r2SCAN run on Pb4SSe2Te in P4/mmm, -1% biaxial strain in the (001) plane finished: strain energy = 2.650 meV atom⁻¹, average of the two in-plane principal stresses (tension taken as positive) = -1.444 GPa
PET-OMAD-S (machine-learned potential) run on MgV2S6 in C2/m, no. 12, -3% biaxial strain in the (001) plane finished: strain energy = 6.538 meV atom⁻¹, average of the two in-plane principal stresses (tension taken as positive) = -1.331 GPa
PBEsol run on KAlSbH in R3m, no. 160, -1% biaxial strain in the (0001) plane finished: strain energy = 1.443 meV atom⁻¹, average of the two in-plane principal stresses (tension taken as positive) = -0.874 GPa
r2SCAN+D3(BJ) run on Al4Se3S3 in Cm, no. 8, +1% uniaxial strain along [001] finished: strain energy = 0.719 meV atom⁻¹, stress along the uniaxial loading direction (positive for tension) = 1.091 GPa
PET-OMat-S (machine-learned potential) run on In7P2As3Sb2 in R3m, no. 160, -1.5% uniaxial strain along [1-100] finished: strain energy = 1.325 meV atom⁻¹, stress along the uniaxial loading direction (positive for tension) = -0.902 GPa
PBEsol run on TiNiGe in Pnma, +2% uniaxial strain along [010] finished: strain energy = 3.070 meV atom⁻¹, stress along the uniaxial loading direction (positive for tension) = 3.660 GPa
r2SCAN run on GaAl2N3 in I-4m2, no. 119, +1.6% uniaxial strain along [100] finished: strain energy = 2.635 meV atom⁻¹, stress along the uniaxial loading direction (positive for tension) = 5.007 GPa
r2SCAN+SOC run on wurtzite-derived Zn3MoN4, -2% biaxial strain in the (001) plane finished: strain energy = 9.059 meV atom⁻¹, average of the two in-plane principal stresses (tension taken as positive) = -6.108 GPa
LDA run on Al2BP3 in Imm2, +0.75% biaxial strain in the (001) plane finished: strain energy = 1.019 meV atom⁻¹, average of the two in-plane principal stresses (tension taken as positive) = 1.314 GPa
PBEsol run on Cu2HgSiSe4 in I-42m, no. 121, -1.5% biaxial strain in the (001) plane finished: strain energy = 2.229 meV atom⁻¹, average of the two in-plane principal stresses (tension taken as positive) = -1.085 GPa
WC run on Cd2Zn2S3Se in Cmm2, no. 35, +3.6% uniaxial strain along [010], other dimensions held finished: strain energy = 8.965 meV atom⁻¹, stress along the uniaxial loading direction (positive for tension) = 3.535 GPa
PET-MAD-S 1.6 (machine-learned potential) run on InAl2As3 in Imm2, no. 44, -3.6% biaxial strain in the (001) plane finished: strain energy = 19.95 meV atom⁻¹, average of the two in-plane principal stresses (tension taken as positive) = -3.783 GPa
MEAM (force field) run on Pt7Ni2 in P-31m, no. 162, +2.4% biaxial strain in the (11-20) plane, other dimensions held finished: strain energy = 26.61 meV atom⁻¹, average of the two in-plane principal stresses (tension taken as positive) = 11.59 GPa
PBEsol run on chalcopyrite CuGaSe2 in I-42d, no. 122, +1% biaxial strain in the (100) plane, other dimensions held finished: strain energy = 2.021 meV atom⁻¹, average of the two in-plane principal stresses (tension taken as positive) = 1.473 GPa
PET-OMat-S (machine-learned potential) run on Sc2HfN in Immm, no. 71, +2.4% biaxial strain in the (001) plane finished: strain energy = 16.36 meV atom⁻¹, average of the two in-plane principal stresses (tension taken as positive) = 5.838 GPa
r2SCAN-L run on InAl2N3 in P3m1, -1% uniaxial strain along [0001] finished: strain energy = 1.428 meV atom⁻¹, stress along the uniaxial loading direction (positive for tension) = -3.553 GPa
MACE-MPA-0 (machine-learned potential) run on Ba2IrZnN in P4/mmm, no. 123, -1% uniaxial strain along [110] finished: strain energy = 0.147 meV atom⁻¹, stress along the uniaxial loading direction (positive for tension) = -0.174 GPa
SevenNet-0 (machine-learned potential) run on BaRh3B2 in P6/mmm, no. 191, +1% biaxial strain in the (0001) plane finished: strain energy = 1.791 meV atom⁻¹, average of the two in-plane principal stresses (tension taken as positive) = 1.974 GPa
PBEsol run on M'-LuTaO4, +2.4% biaxial strain in the (100) plane finished: strain energy = 9.684 meV atom⁻¹, average of the two in-plane principal stresses (tension taken as positive) = 4.686 GPa
SG4 run on β-Si3N4 in P63/m, -1% uniaxial strain along [0001] finished: strain energy = 1.697 meV atom⁻¹, stress along the uniaxial loading direction (positive for tension) = -5.047 GPa
PET-OMat-S (machine-learned potential) run on MnP-type PtGe in Pnma, no. 62, +3% biaxial strain in the (001) plane, other dimensions held finished: strain energy = 28.14 meV atom⁻¹, average of the two in-plane principal stresses (tension taken as positive) = 8.099 GPa
LDA run on SnSiGe2 in Pmm2, no. 25, -1.6% uniaxial strain along [100] finished: strain energy = 1.975 meV atom⁻¹, stress along the uniaxial loading direction (positive for tension) = -1.676 GPa
PET-OMat-S (machine-learned potential) run on PbCdSn2Sb4 in I-4, no. 82, +1.6% biaxial strain in the (001) plane, other dimensions held finished: strain energy = 4.198 meV atom⁻¹, average of the two in-plane principal stresses (tension taken as positive) = 1.013 GPa
rigid-ion Morse (force field) run on zircon-type ZrSiO4, +2% biaxial strain in the (110) plane finished: strain energy = 9.209 meV atom⁻¹, average of the two in-plane principal stresses (tension taken as positive) = 6.587 GPa